Formula  System  Method  Remark  Result
an isolated pair of neutral Ti and Bi atoms  lowest electronic state found, head-on collision, by centre-of-mass energy  scalar-relativistic CCSD(T)  not checked against measurements; lacks spin-orbit coupling, which matters here  internuclear separation at closest approach for E = 1 eV 2.086 Å; internuclear separation at closest approach for E = 30 eV 1.485 Å; internuclear separation at closest approach for E = 100 eV 1.180 Å
pair of neutral Si and W atoms in vacuum  lowest electronic state found, head-on collision, by centre-of-mass energy  scalar-relativistic CCSD(T)  not checked against measurements  internuclear separation at closest approach for E = 300 eV 0.796 Å
pair of neutral Hf and Tl atoms in vacuum  lowest electronic state found, head-on collision, by centre-of-mass energy  scalar-relativistic LDA  not checked against measurements  internuclear separation at closest approach for E = 300 eV 1.015 Å; internuclear separation at closest approach for E = 1000 eV 0.775 Å; internuclear separation at closest approach for E = 3000 eV 0.586 Å